Computed values

According to MACE-MPA-0 (machine-learned potential), ScBi<sub>2</sub>AlO<sub>6</sub> (space group R3) has a softest optical mode frequency at q = 0 (negative if unstable) of 104.0 cm⁻¹. According to LAK, rocksalt hafnium nitride (space group Fm-3m) (-3% [001] uniaxial strain) has a softest optical mode frequency at q = 0 (negative if unstable) of 473.9 cm⁻¹. At the PBE level, ZrMoSi<sub>2</sub> (space group R-3m) shows a softest optical mode frequency at q = 0 (negative if unstable) of 137.2 cm⁻¹. At the SevenNet-0 (machine-learned potential) level, MgCdZn<sub>2</sub>O<sub>4</sub> (space group P-42m) shows a softest optical mode frequency at q = 0 (negative if unstable) of 105.9 cm⁻¹.